Relaxed structures from a DFT study of these cases:
- an O vacancy with added F near the interface of monoclinic HfO2(001) on amorphous SiO2
- an O vacancy near the interface of monoclinic HfO2(001) on amorphous SiO2

They can include metastable forms and reference structures, such as a clean host or a free molecule. Learned potentials proposed many of the starting structures, and made any amorphous part.

A periodic cell (FHf50O177Si39, charge -1), relaxed in r2SCAN:
267
Lattice="11.4649 0 0 0.1224 11.5557 0 0 0 26.6217" pbc="T T T"
O 10.506 1.863 0.121
O 0.57 4.063 0.112
O 1.075 6.704 0.146
O 7.9 8.932 0.141
O 3.43 11.302 0.075
F 7.156 6.412 0.208
O 2.873 8.591 0.163
O 6.158 4.034 0.329
O 9.643 5.298 0.434
O 2.801 2.293 0.541
O 0.573 9.298 0.537
O 7.44 0.245 0.648
Hf 5.679 11.336 0.668
Hf 9.921 9.012 0.971
Hf 3.671 6.835 1.115
Hf 7.742 4.561 1.234
Hf 0.788 2.239 1.253
Hf 9.111 0.816 1.409
Hf 4.728 3.164 1.412
Hf 0.119 5.6 1.582
Hf 6.707 7.815 1.59
Hf 2.383 10.098 1.567
O 1.185 0.311 1.79
O 8.322 2.716 1.821
O 3.662 4.924 1.816
O 5.811 9.641 1.832
O 10.586 7.353 1.996
O 5.465 1.437 2.389
O 10.115 10.698 2.409
O 0.91 3.779 2.576
O 7.737 6.123 2.61
O 3.258 8.368 2.628
O 8.575 8.667 2.733
O 10.814 1.756 2.757
O 6.273 4.014 2.847
O 1.655 6.28 2.841
O 3.864 10.963 2.77
O 10.309 5.121 3.234
O 8.145 0.572 3.296
O 3.519 2.845 3.26
O 1.231 9.743 3.295
O 5.92 7.579 3.525
Hf 0.194 0.003 3.662
Hf 7.149 2.305 3.676
Hf 2.614 4.623 3.706
Hf 9.452 6.988 3.708
Hf 4.856 9.334 3.728
Hf 3.976 1.043 4.031
Hf 8.66 10.292 4.073
Hf 10.848 3.371 4.157
Hf 6.315 5.671 4.207
Hf 1.754 7.936 4.151
O 1.928 0.784 4.418
O 6.644 10.07 4.436
O 8.848 3.049 4.529
O 4.306 5.4 4.507
O 11.207 7.567 4.572
O 5.863 1.324 5.05
O 1.3 3.637 5.124
O 10.539 10.544 5.057
O 8.224 5.931 5.186
O 3.648 8.245 5.18
O 11.138 1.466 5.348
O 4.367 10.72 5.347
O 6.595 3.787 5.412
O 2.045 6.083 5.435
O 8.926 8.396 5.386
O 3.59 2.035 5.924
O 1.354 8.972 5.943
O 8.274 11.293 5.939
O 10.493 4.385 5.982
O 5.946 6.588 6.092
Hf 1.584 1.737 6.281
Hf 10.835 8.622 6.338
Hf 6.277 10.969 6.286
Hf 8.475 4.062 6.362
Hf 3.918 6.361 6.386
Hf 9.893 0.414 6.706
Hf 5.311 2.745 6.718
Hf 3.109 9.655 6.739
Hf 0.767 5.063 6.793
Hf 7.696 7.344 6.8
O 2.129 11.444 7.046
O 8.967 2.236 7.147
O 4.35 4.527 7.149
O 6.695 9.121 7.096
O 11.303 6.857 7.246
O 6.208 1.049 7.669
O 1.647 3.355 7.727
O 10.873 10.278 7.656
O 8.574 5.65 7.815
O 3.997 7.961 7.786
O 4.772 10.527 7.937
O 0.095 1.293 7.959
O 7.011 3.629 8.014
O 9.342 8.198 8.038
O 2.439 5.923 8.056
O 8.824 0.086 8.534
O 2.003 9.302 8.518
O 4.275 2.43 8.557
O 11.148 4.71 8.646
O 6.664 7.04 8.712
Hf 7.909 1.874 8.908
Hf 5.661 8.811 8.939
Hf 1.083 11.113 8.873
Hf 3.315 4.206 8.975
Hf 10.227 6.52 9.072
Hf 4.703 0.596 9.285
Hf 0.157 2.891 9.374
Hf 7.098 5.207 9.448
Hf 9.379 9.833 9.354
Hf 2.492 7.561 9.453
O 2.703 0.249 9.676
O 7.387 9.55 9.719
O 9.632 2.44 9.886
O 5.087 4.892 9.867
O 0.526 7.11 9.928
O 11.258 10.125 10.214
O 6.587 0.836 10.262
O 2.019 3.168 10.313
O 8.958 5.4 10.449
O 4.423 7.732 10.404
O 5.13 10.229 10.518
O 0.455 0.99 10.552
O 7.33 3.294 10.551
O 2.82 5.598 10.645
O 9.683 7.933 10.721
O 4.314 1.611 11.084
O 2.107 8.853 11.115
O 8.961 10.957 11.144
O 11.25 3.863 11.275
Hf 2.31 1.2 11.528
O 6.701 6.107 11.529
Hf 9.213 3.625 11.606
Hf 4.699 5.92 11.631
Hf 7.055 10.456 11.599
Hf 0.114 8.267 11.703
Hf 6.127 2.191 11.798
Hf 10.742 11.538 11.831
Hf 3.85 9.465 11.905
Hf 1.556 4.582 12.028
Hf 8.411 7.016 12.345
O 7.523 8.747 12.354
O 3.028 11.145 12.374
O 4.997 3.841 12.5
O 1.458 6.897 12.581
O 10.994 9.843 12.723
O 9.63 1.651 12.817
O 7.2 0.663 12.891
O 2.526 2.877 12.851
O 4.008 7.718 13.015
O 7.596 3.072 13.064
O 9.364 4.916 13.124
O 10.475 7.07 13.143
O 5.462 10.49 13.095
O 0.681 0.655 13.152
O 3.283 5.394 13.276
Si 3.985 3.078 13.544
O 4.761 1.574 13.62
Si 2.714 6.887 13.593
Si 8.236 1.703 13.659
O 0.493 4.788 13.663
Si 10.606 5.598 13.928
Si 5.019 0.025 14.246
O 8.043 6.912 14.325
O 1.595 9.817 14.263
Si 0.819 11.28 14.462
O 3.856 3.494 15.055
O 2.307 7.398 15.08
O 3.925 10.982 15.09
O 10.783 11.014 15.079
O 8.18 1.678 15.286
O 6.117 0.24 15.404
O 10.459 5.475 15.535
Si 1.591 8.785 15.527
O 8.934 9.092 15.535
O 1.524 0.416 15.698
Si 8.165 7.654 15.729
O 11.499 8.6 15.895
Si 10.333 9.739 15.989
Si 6.866 1.385 16.244
O 6.696 7.889 16.342
Si 2.887 11.11 16.303
O 5.969 2.741 16.446
Si 4.572 3.587 16.484
O 4.722 5.173 16.746
O 2.386 9.6 16.697
O 8.908 6.85 16.959
Si 10.195 5.884 17.067
O 3.496 2.982 17.517
O 10.232 10.245 17.506
O 3.418 0.32 17.555
O 4.498 7.736 17.578
O 7.189 0.774 17.707
O 11.452 6.698 17.682
Si 6.019 8.314 17.73
Si 4.086 6.184 17.852
O 6.286 9.895 17.866
O 2.492 6.055 17.969
O 10.015 4.63 18.121
Si 3.064 1.686 18.364
O 1.487 1.681 18.679
Si 7.016 11.066 18.713
Si 1.135 6.398 18.768
O 6.567 7.64 19.113
Si 10.058 10.54 19.07
O 4.769 5.702 19.232
O 10.732 0.34 19.425
O 8.456 10.652 19.357
Si 10.685 4.347 19.602
O 3.97 1.732 19.681
O 0.637 5.141 19.659
O 1.354 7.687 19.7
Si 0.367 1.444 19.831
O 10.988 2.808 19.95
O 10.754 9.357 19.939
O 5.942 11.38 19.876
Si 6.021 6.386 19.984
O 7.223 5.327 20.143
Si 0.737 8.911 20.536
O 1.821 10.128 20.467
Si 4.821 0.802 20.683
O 9.708 4.867 20.777
O 1.168 1.003 21.191
Si 8.234 5.044 21.381
O 5.418 6.796 21.437
O 5.843 1.751 21.478
O 3.678 0.015 21.557
Si 2.197 11.251 21.594
O 5.156 4.193 22.039
O 7.708 3.666 22.112
O 0.565 8.496 22.093
O 8.191 6.364 22.336
Si 6.231 3.023 22.379
Si 5.049 5.721 22.594
O 1.734 10.632 23.036
O 3.615 5.915 23.256
Si 0.77 9.356 23.452
O 6.113 5.861 23.796
Si 7.513 6.648 23.806
O 6.093 2.427 23.888
O 10.801 9.853 23.975
O 7.226 8.173 24.244
O 10.153 0.746 24.345
O 11.311 3.035 24.446
O 1.908 4.617 24.533
O 8.301 10.459 24.5
O 3.53 1.484 24.594
O 1.375 8.441 24.632
Si 3.384 5.209 24.713
O 10.98 5.604 24.778
O 8.472 5.881 24.821
Si 9.827 10.809 24.825
Si 4.864 2.409 24.927
O 4.313 3.913 24.994
Si 0.468 4.376 25.127
Si 11.118 1.656 25.226
Si 7.307 9.432 25.289
O 1.142 1.085 25.687
Si 9.78 6.215 25.679
O 5.937 10.196 25.653
O 3.678 6.237 25.877
Si 2.779 1.103 25.989
O 10.063 7.758 25.979
Si 1.373 8.196 26.234
O 5.218 1.754 26.379
O 9.985 10.796 26.44

A periodic cell (FHf50O177Si39, net moment 1 μB), relaxed in r2SCAN:
267
Lattice="11.4649 0 0 0.1224 11.5557 0 0 0 26.6217" pbc="T T T"
O 0.509 4.051 0.026
O 10.492 1.814 0.102
O 2.868 8.677 0.094
O 7.886 8.789 0.086
O 3.454 11.343 0.098
O 1.132 6.85 0.167
O 6.199 4.211 0.323
O 2.789 2.316 0.511
O 9.645 5.301 0.496
O 0.57 9.395 0.486
O 7.445 0.213 0.648
Hf 5.664 11.406 0.709
F 5.31 7.032 0.796
Hf 9.995 9.007 0.964
Hf 3.118 6.685 1.056
Hf 0.787 2.238 1.219
Hf 7.82 4.458 1.255
Hf 9.128 0.757 1.401
Hf 4.771 3.207 1.413
Hf 0.169 5.566 1.543
Hf 2.412 10.115 1.555
Hf 6.836 7.977 1.691
O 1.202 0.325 1.783
O 8.318 2.641 1.813
O 3.731 4.896 1.86
O 5.855 9.685 1.879
O 10.639 7.37 1.996
O 5.489 1.432 2.376
O 7.727 6.154 2.429
O 10.126 10.657 2.4
O 0.934 3.765 2.548
O 3.267 8.362 2.58
O 10.816 1.74 2.739
O 8.561 8.646 2.698
O 6.333 3.986 2.842
O 1.714 6.3 2.832
O 3.89 10.958 2.765
O 3.555 2.828 3.248
O 10.329 5.098 3.22
O 8.153 0.531 3.296
O 1.241 9.741 3.27
O 5.852 7.535 3.452
Hf 0.215 0.002 3.659
Hf 7.159 2.263 3.703
Hf 2.643 4.594 3.714
Hf 9.521 6.945 3.694
Hf 4.828 9.325 3.748
Hf 3.984 1.037 4.04
Hf 1.783 7.947 4.146
Hf 8.668 10.278 4.104
Hf 10.87 3.347 4.151
Hf 6.317 5.657 4.177
O 1.946 0.765 4.417
O 8.867 3.023 4.508
O 4.335 5.342 4.527
O 6.652 9.997 4.456
O 11.233 7.544 4.563
O 5.874 1.291 5.046
O 10.55 10.538 5.048
O 1.318 3.616 5.108
O 8.223 5.911 5.097
O 3.663 8.227 5.174
O 11.156 1.454 5.339
O 4.373 10.707 5.348
O 6.61 3.761 5.401
O 2.072 6.062 5.423
O 8.954 8.37 5.361
O 3.603 2.031 5.916
O 1.366 8.967 5.932
O 8.28 11.277 5.928
O 10.506 4.375 5.96
O 5.964 6.587 6.047
Hf 1.597 1.723 6.291
Hf 10.851 8.606 6.344
Hf 6.28 10.942 6.3
Hf 8.489 4.04 6.35
Hf 3.932 6.338 6.393
Hf 9.909 0.402 6.71
Hf 5.325 2.733 6.729
Hf 0.782 5.049 6.79
Hf 7.706 7.331 6.782
Hf 3.115 9.639 6.755
O 2.148 11.432 7.049
O 8.975 2.221 7.132
O 6.72 9.106 7.102
O 4.384 4.521 7.163
O 11.323 6.844 7.234
O 10.886 10.263 7.645
O 6.216 1.03 7.664
O 1.66 3.338 7.718
O 8.582 5.641 7.764
O 4.01 7.941 7.78
O 0.104 1.277 7.95
O 4.787 10.504 7.936
O 7.027 3.611 8.005
O 9.355 8.182 8.027
O 2.451 5.903 8.051
O 8.831 0.068 8.52
O 2.011 9.285 8.515
O 4.285 2.415 8.553
O 11.158 4.694 8.626
O 6.672 7.017 8.685
Hf 7.918 1.858 8.91
Hf 5.674 8.79 8.948
Hf 1.093 11.101 8.88
Hf 3.328 4.194 8.988
Hf 10.236 6.503 9.069
Hf 4.709 0.581 9.293
Hf 0.167 2.881 9.376
Hf 7.104 5.191 9.44
Hf 9.385 9.817 9.357
Hf 2.501 7.542 9.463
O 2.712 0.234 9.676
O 7.397 9.524 9.725
O 9.642 2.425 9.873
O 5.1 4.876 9.873
O 0.533 7.091 9.922
O 11.264 10.112 10.205
O 6.596 0.825 10.258
O 2.028 3.159 10.311
O 8.969 5.369 10.403
O 4.437 7.718 10.403
O 0.464 0.977 10.543
O 7.339 3.278 10.544
O 5.141 10.217 10.518
O 2.833 5.587 10.646
O 9.69 7.91 10.723
O 4.323 1.601 11.082
O 2.116 8.834 11.113
O 8.971 10.947 11.135
O 11.258 3.855 11.265
Hf 2.316 1.195 11.534
O 6.719 6.1 11.526
Hf 9.22 3.614 11.598
Hf 4.712 5.907 11.641
Hf 7.063 10.45 11.605
Hf 0.117 8.245 11.708
Hf 6.136 2.182 11.801
Hf 10.753 11.527 11.83
Hf 3.859 9.456 11.909
Hf 1.558 4.578 12.041
Hf 8.415 7.017 12.374
O 7.527 8.746 12.367
O 3.035 11.134 12.367
O 5.008 3.838 12.496
O 1.463 6.872 12.572
O 11.004 9.828 12.711
O 9.643 1.647 12.8
O 7.215 0.656 12.884
O 2.539 2.875 12.853
O 4.007 7.709 13.019
O 0.704 0.658 13.135
O 7.611 3.062 13.058
O 9.357 4.928 13.096
O 5.468 10.491 13.093
O 10.485 7.067 13.168
O 3.287 5.388 13.281
Si 3.998 3.08 13.549
O 4.773 1.574 13.621
Si 2.712 6.88 13.598
Si 8.254 1.694 13.653
O 0.48 4.775 13.666
Si 10.592 5.583 13.939
Si 5.033 0.024 14.251
O 1.597 9.822 14.262
O 8.066 6.926 14.353
Si 0.839 11.294 14.456
O 10.789 11.051 15.037
O 3.885 3.517 15.055
O 2.278 7.399 15.074
O 3.937 10.986 15.095
O 8.207 1.665 15.277
O 6.139 0.235 15.398
O 10.408 5.412 15.54
Si 1.58 8.795 15.532
O 8.927 9.148 15.501
O 1.539 0.419 15.699
Si 8.21 7.693 15.746
O 11.486 8.65 15.917
Si 10.322 9.797 15.968
Si 6.89 1.382 16.236
Si 2.898 11.108 16.31
O 6.002 2.741 16.421
O 6.752 7.873 16.4
Si 4.609 3.587 16.482
O 2.4 9.596 16.695
O 4.787 5.164 16.772
O 9.031 6.954 16.966
Si 10.248 5.901 17.068
O 3.533 2.975 17.508
O 10.193 10.347 17.466
O 3.418 0.317 17.568
O 0.144 6.619 17.572
O 4.554 7.72 17.634
O 7.2 0.79 17.707
Si 6.064 8.329 17.772
Si 4.187 6.158 17.91
O 6.3 9.916 17.862
O 2.605 5.99 18.079
O 9.999 4.732 18.206
Si 3.071 1.695 18.359
O 1.49 1.715 18.655
Si 7.019 11.088 18.716
Si 1.206 6.393 18.759
Si 10.051 10.595 19.041
O 6.622 7.71 19.18
O 4.935 5.684 19.262
O 10.727 0.387 19.421
O 8.457 10.685 19.37
O 1.379 7.741 19.618
O 3.96 1.744 19.69
Si 10.7 4.412 19.665
O 0.648 5.21 19.71
Si 0.369 1.492 19.809
O 11 2.858 19.939
O 10.763 9.386 19.86
O 5.935 11.394 19.872
Si 6.111 6.448 20.055
O 7.356 5.465 20.302
O 1.817 10.174 20.425
Si 0.743 8.948 20.457
Si 4.811 0.807 20.684
O 9.783 4.883 20.914
O 1.174 1.053 21.167
O 5.835 1.739 21.501
Si 8.313 5.039 21.533
O 5.447 6.829 21.496
O 3.666 0.024 21.561
Si 2.18 11.289 21.561
O 5.189 4.202 22.004
O 0.547 8.518 22.013
O 7.734 3.627 22.141
Si 6.238 3.02 22.375
Si 5.021 5.709 22.589
O 8.291 6.233 22.655
O 1.664 10.675 22.992
O 3.55 5.868 23.18
Si 0.719 9.381 23.368
O 6.084 2.47 23.901
O 6.023 5.815 23.855
O 10.734 9.805 23.925
Si 7.396 6.624 23.965
O 7.068 8.18 24.23
O 10.12 0.691 24.327
O 11.213 2.973 24.393
O 1.729 4.636 24.371
O 8.244 10.416 24.492
O 3.559 1.43 24.599
Si 3.228 5.16 24.615
O 1.352 8.483 24.553
O 10.736 5.513 24.738
Si 9.776 10.761 24.791
Si 4.84 2.425 24.913
O 4.179 3.884 24.94
Si 0.328 4.338 25.041
Si 11.087 1.603 25.2
O 8.164 6.056 25.274
Si 7.233 9.416 25.283
O 1.134 1.077 25.657
O 5.912 10.204 25.725
O 3.443 6.15 25.818
Si 9.702 6.224 25.754
Si 2.766 1.11 25.979
O 10.137 7.743 25.98
Si 1.372 8.331 26.15
O 5.258 1.841 26.387
O 9.932 10.753 26.41

A periodic cell (FHf50O177Si39, net moment 1 μB), relaxed in r2SCAN:
267
Lattice="11.4649 0 0 0.1224 11.5557 0 0 0 26.6217" pbc="T T T"
O 10.492 1.842 0.098
O 0.527 4.074 0.068
O 2.914 8.636 0.116
O 7.922 8.842 0.093
O 3.454 11.335 0.094
O 1.157 6.712 0.183
O 6.203 4.143 0.319
F 5.85 6.781 0.254
O 2.784 2.317 0.531
O 9.643 5.304 0.51
O 0.604 9.288 0.517
O 7.459 0.27 0.589
Hf 5.688 11.414 0.675
Hf 3.795 6.895 0.971
Hf 9.979 9.003 0.961
Hf 0.776 2.236 1.229
Hf 7.808 4.468 1.257
Hf 9.129 0.77 1.394
Hf 4.744 3.213 1.398
Hf 0.148 5.594 1.578
Hf 6.776 7.967 1.635
Hf 2.388 10.106 1.56
O 1.179 0.311 1.776
O 8.33 2.663 1.828
O 3.756 5.034 1.795
O 5.883 9.752 1.882
O 10.611 7.358 2
O 5.464 1.45 2.356
O 7.707 6.16 2.438
O 10.119 10.663 2.401
O 0.92 3.776 2.546
O 3.25 8.352 2.583
O 10.809 1.745 2.741
O 8.542 8.652 2.704
O 6.313 3.996 2.839
O 3.854 10.958 2.78
O 1.629 6.257 2.868
O 3.537 2.877 3.207
O 10.289 5.103 3.208
O 8.122 0.53 3.268
O 1.238 9.745 3.286
O 5.84 7.527 3.451
Hf 0.2 0.004 3.662
Hf 7.152 2.273 3.695
Hf 2.616 4.641 3.711
Hf 9.47 6.966 3.697
Hf 4.825 9.341 3.737
Hf 3.965 1.066 4.016
Hf 1.753 7.931 4.136
Hf 8.65 10.281 4.091
Hf 10.855 3.36 4.151
Hf 6.309 5.663 4.184
O 1.931 0.799 4.398
O 8.856 3.019 4.516
O 4.32 5.357 4.521
O 6.64 9.989 4.465
O 11.202 7.554 4.56
O 5.854 1.304 5.028
O 10.532 10.547 5.045
O 1.307 3.644 5.101
O 8.213 5.917 5.109
O 3.643 8.245 5.161
O 11.146 1.466 5.339
O 4.364 10.721 5.341
O 6.602 3.769 5.401
O 2.063 6.082 5.433
O 8.934 8.381 5.368
O 3.589 2.055 5.892
O 1.35 8.965 5.927
O 8.264 11.3 5.915
O 10.494 4.385 5.957
O 5.953 6.598 6.051
Hf 1.586 1.736 6.285
Hf 10.838 8.612 6.343
Hf 6.266 10.95 6.294
Hf 8.478 4.047 6.356
Hf 3.924 6.35 6.394
Hf 9.893 0.409 6.706
Hf 5.311 2.743 6.721
Hf 3.101 9.647 6.741
Hf 0.769 5.059 6.792
Hf 7.694 7.341 6.79
O 2.134 11.443 7.034
O 8.969 2.231 7.137
O 6.714 9.12 7.108
O 4.375 4.532 7.161
O 11.311 6.852 7.237
O 10.873 10.271 7.642
O 6.204 1.041 7.655
O 1.649 3.347 7.712
O 8.571 5.647 7.771
O 4 7.953 7.773
O 0.094 1.284 7.949
O 4.774 10.513 7.931
O 7.016 3.618 8.006
O 9.345 8.188 8.032
O 2.442 5.91 8.053
O 8.815 0.071 8.515
O 4.267 2.419 8.54
O 2.001 9.294 8.508
O 11.147 4.7 8.626
O 6.659 7.024 8.687
Hf 7.908 1.866 8.91
Hf 5.663 8.801 8.947
Hf 1.082 11.108 8.875
Hf 3.32 4.202 8.986
Hf 10.227 6.51 9.073
Hf 4.699 0.589 9.287
Hf 0.156 2.885 9.374
Hf 7.096 5.198 9.443
Hf 9.376 9.825 9.357
Hf 2.491 7.552 9.459
O 2.702 0.241 9.668
O 7.389 9.525 9.73
O 9.633 2.428 9.874
O 5.092 4.877 9.873
O 0.526 7.095 9.924
O 11.257 10.12 10.203
O 6.587 0.83 10.254
O 2.019 3.165 10.306
O 8.961 5.375 10.41
O 4.427 7.724 10.398
O 0.456 0.983 10.545
O 7.33 3.284 10.544
O 5.132 10.223 10.515
O 2.826 5.593 10.647
O 9.686 7.914 10.727
O 4.314 1.61 11.074
O 2.108 8.838 11.112
O 8.964 10.952 11.135
O 11.25 3.859 11.264
Hf 2.31 1.198 11.531
O 6.711 6.106 11.527
Hf 9.213 3.617 11.599
Hf 4.705 5.909 11.642
Hf 7.058 10.45 11.605
Hf 0.113 8.246 11.713
Hf 6.128 2.184 11.8
Hf 10.748 11.529 11.832
Hf 3.853 9.457 11.906
Hf 1.553 4.58 12.039
Hf 8.412 7.019 12.375
O 7.529 8.75 12.374
O 3.029 11.137 12.36
O 5.003 3.839 12.501
O 1.462 6.876 12.579
O 10.997 9.829 12.714
O 9.637 1.647 12.801
O 2.533 2.876 12.849
O 7.208 0.658 12.883
O 4.008 7.705 13.011
O 0.696 0.653 13.143
O 7.604 3.064 13.057
O 9.355 4.923 13.103
O 5.462 10.49 13.091
O 10.483 7.062 13.166
O 3.284 5.385 13.283
O 4.769 1.573 13.614
Si 3.99 3.079 13.55
Si 2.714 6.878 13.6
Si 8.247 1.696 13.653
O 0.479 4.774 13.665
Si 10.591 5.58 13.943
Si 5.031 0.025 14.249
O 1.6 9.82 14.264
O 8.076 6.922 14.356
Si 0.837 11.29 14.465
O 3.865 3.493 15.062
O 2.298 7.399 15.079
O 3.934 10.991 15.092
O 10.794 11.035 15.061
O 8.201 1.667 15.277
O 6.136 0.235 15.397
O 10.417 5.405 15.545
Si 1.594 8.792 15.534
O 8.942 9.132 15.53
O 1.539 0.42 15.704
Si 8.218 7.677 15.755
O 11.502 8.628 15.917
Si 10.341 9.775 15.99
Si 6.887 1.38 16.238
Si 2.902 11.113 16.313
O 5.994 2.737 16.425
O 6.753 7.868 16.39
Si 4.599 3.581 16.485
O 2.407 9.599 16.698
O 4.77 5.164 16.751
O 9.023 6.922 16.977
Si 10.251 5.879 17.079
O 3.535 2.977 17.529
O 10.236 10.303 17.499
O 3.429 0.319 17.568
O 0.138 6.608 17.592
O 4.561 7.719 17.635
O 7.205 0.784 17.707
Si 6.074 8.325 17.765
Si 4.192 6.156 17.902
O 6.312 9.911 17.862
O 2.611 5.998 18.088
O 10.015 4.699 18.209
Si 3.087 1.688 18.377
O 1.51 1.696 18.694
Si 7.035 11.08 18.717
Si 1.208 6.378 18.773
Si 10.072 10.57 19.069
O 4.962 5.666 19.236
O 6.649 7.695 19.16
O 10.749 0.362 19.443
O 8.473 10.676 19.368
O 3.987 1.731 19.701
Si 10.716 4.382 19.671
O 0.666 5.176 19.709
O 1.367 7.715 19.65
Si 0.388 1.464 19.845
O 10.765 9.371 19.919
O 5.956 11.382 19.881
O 11.017 2.831 19.968
Si 6.135 6.433 20.031
O 7.375 5.448 20.291
Si 0.748 8.92 20.506
O 1.829 10.139 20.461
Si 4.831 0.79 20.697
O 9.798 4.865 20.915
O 1.186 1.013 21.206
O 5.849 1.721 21.523
Si 8.327 5.028 21.529
O 5.462 6.83 21.462
O 3.687 0.002 21.571
Si 2.203 11.252 21.596
O 5.204 4.202 21.973
O 7.743 3.619 22.145
O 0.575 8.484 22.062
Si 6.243 3.021 22.373
Si 5.035 5.711 22.553
O 8.303 6.227 22.643
O 1.726 10.622 23.035
O 3.56 5.856 23.133
Si 0.772 9.334 23.425
O 6.027 5.83 23.827
O 6.056 2.512 23.908
Si 7.412 6.619 23.957
O 10.795 9.804 23.967
O 7.121 8.181 24.228
O 10.154 0.703 24.327
O 11.296 2.99 24.412
O 1.757 4.734 24.44
O 8.293 10.426 24.493
O 3.528 1.482 24.599
Si 3.268 5.24 24.615
O 1.378 8.411 24.608
O 10.734 5.499 24.749
Si 9.825 10.769 24.803
Si 4.814 2.47 24.92
O 4.172 3.94 25.004
Si 0.363 4.37 25.081
Si 11.112 1.62 25.205
O 8.171 6.021 25.257
Si 7.277 9.423 25.275
O 1.138 1.07 25.688
O 3.554 6.319 25.727
O 5.936 10.194 25.703
Si 9.697 6.214 25.756
Si 2.772 1.115 25.991
O 10.13 7.73 25.987
Si 1.415 8.191 26.207
O 5.219 1.845 26.381
O 9.985 10.764 26.423
